Calculated properties

With r²SCAN, we obtain for Cd on W's site at the coherent twin boundary on (112) in W (Im-3m) a Bader charge on Cd at the site closest to the fault plane of -0.12 e, a d_min(Cd–X) at the site nearest the fault plane, X = any neighboring atom of 2.798 Å, a net atomic charge of Cd from Bader analysis, far from the fault of -0.12 e, a d_NN(Cd) far from the fault of 2.805 Å and a V_rel (far from the fault) of 2.6 Å3.
Calculations on Ge segregant at the coincidence interface between Cu(111) and β-Si3N4(0001) (interfacial solute density of one atom per 0.50 nm², 9:1 surface cells in coincidence at 0°, Si3N4 side strained by -0.3% and -0.3%) with r²SCAN (remark: this method missed its lab check; an idealized interface, with no sites tried inside the Si3N4; the conductor would break within itself first; the fracture surfaces are metastable; includes a transfer of charge that parted faces wouldn't have) yield a solute-induced change in the work of separation per solute atom in the Rice-Wang model, solute on the Si3N4 side after fracture (negative = embrittling) of 0.12 eV and a W_sep(segregated) − W_sep(clean) per unit area, solute on the Si3N4 fracture surface of 0.04 J m-2.
With PBEsol ΔSCF on r2SCAN+rVV10 geometries, we obtain for a Si atom (bonded to O and 3 C) of intact adsorbed SiMe3(OH) on amorphous Al2O3 with 7.2 OH per nm² (coverage 0.90 per nm²) (remark: not checked against measurements; one small patch, and a learned potential made the glass; the surface is metastable, as it has a lower form) a core-level Si 2p3/2 binding-energy shift (relative to Si bonded to O and 3 C in gaseous SiMe3(OH)) of 0.54 eV.
Calculations on an O atom (in C8H19MoN2O; bonded to H and Mo; accepting an H bond from O) of the adsorbed product of the step O-Mo(NtBu)2(NMe2)* + H2O → O-Mo(NtBu)2(OH)* + HNMe2 (earlier: Mo(NtBu)2(NMe2)2 binds at O-H and loses NMe2 as HNMe2) on α-cristobalite SiO2(101) surface with 4.9 single silanol groups per nm² (adsorption density 0.61 nm⁻²) with r2SCAN ΔSCF on r2SCAN+rVV10 geometries (remark: not checked against measurements; the product may have lower forms) yield an O 1s XPS peak shift in binding energy, referenced to O with 2 bonded H neighbours in H2O vapour of -2.17 eV, an O 1s XPS shift due to initial-state effects, relative to O with 2 bonded H neighbors in H2O vapor of 0.88 eV and an O 1s BE shift due to final-state effects, referenced to O with 2 bonded H neighbors in H2O vapor of -3.05 eV.
With r2SCAN+rVV10//rev-vdW-DF2, we obtain for loss of one F atom from adsorbed SiFI2 to the surface, forming SiI2* and F*, on Si-terminated WSi2(112) in the tetragonal phase (remark: the same calculation in rev-vdW-DF2 missed its lab check; the surface itself rearranges) an activation energy from the adsorbed reactant of 1.06 eV.
Calculations on 1/2[1-10](110) slip in cadmium sulfide (CdS) (F-43m) with PBEsol on r2SCAN geometries (remark: not checked against measurements) yield an unstable stacking energy, atoms relaxed only perpendicular to the fault plane of 644 mJ/m².
Calculations on Er substituting for Si (Er_Si) in zinc-blende GeSi (ordered structure, charge state -1, off-center Er, free-carrier scattering neglected, defect concentration 1 × 10²⁰ cm⁻³) with r2SCAN + T-matrix and Boltzmann transport (remark: this method missed its lab check on dopants that give free carriers; the real, disordered material conducts heat much less well; rough, as an atom is too loosely held to be harmonic) yield an avg. phonon-defect scattering rate (ΔM only, f = 0.5 THz) of 0.038 ns⁻¹, an avg. phonon-defect scattering rate (ΔM only, f = 1 THz) of 0.80 ns⁻¹, an avg. phonon-defect scattering rate (ΔM only, f = 1.5 THz) of 7.6 ns⁻¹, an avg. phonon-defect scattering rate (ΔM only, f = 2 THz) of 92 ns⁻¹, an avg. phonon-defect scattering rate (ΔM only, f = 3 THz) of 56 ns⁻¹ and an avg. phonon-defect scattering rate (ΔM only, f = 4 THz) of 34 ns⁻¹.
Calculations on a substitutional La impurity (La_C) in diamond (C) (net charge -1 per defect, number density 1 x 10^20/cm^3, scattering by free charge carriers excluded) with r2SCAN + T-matrix and Boltzmann transport (remark: this method missed its lab check on dopants that give free carriers) yield a mode-averaged phonon-defect scattering rate at 4 THz with only the interatomic force constants (IFCs) perturbed of 2.1 ns⁻¹, a mode-averaged phonon-defect scattering rate at 6 THz with only the interatomic force constants (IFCs) perturbed of 15 ns⁻¹, a mode-averaged phonon-defect scattering rate at 8 THz with only the interatomic force constants (IFCs) perturbed of 86 ns⁻¹, a mode-averaged phonon-defect scattering rate at 12 THz with only the interatomic force constants (IFCs) perturbed of 370 ns⁻¹, a mode-averaged phonon-defect scattering rate at 16 THz with only the interatomic force constants (IFCs) perturbed of 180 ns⁻¹ and a mode-averaged phonon-defect scattering rate at 24 THz with only the interatomic force constants (IFCs) perturbed of 150 ns⁻¹.